Computed values

When ZnTe:Br (F-43m, [Br] = 1.1×10²¹ cm⁻³, 6.25% of the Te sublattice) (periodic dopant array, charge state q = 0, cell fixed to the undoped r2SCAN+rVV10 lattice, no SOC) is calculated with r2SCAN (remark: the same calculation in HSE06 missed its lab check), the calculated band gap change of the undoped host at the same electron concentration in a jellium background is -0.015 eV.
We ran r2SCAN on α-Ga2O3 (R-3c) with 1.56 % of the Ga atoms substituted by Ge, i.e. 6.5×10²⁰ Ge per cm³ (periodically doped with neutral impurities, r2SCAN cell parameters from before doping, excluding SOC) (remark: the same calculation in HSE06 missed its lab check) and found that its calculated band gap change of the undoped host at the same electron concentration in a jellium background is -0.009 eV, its m*_opt (undoped host + jellium, same electron concentration) is 0.373 m_0 and its Drude plasma frequency of the pristine host with the same electron concentration and a uniform compensating background is 1.55 eV.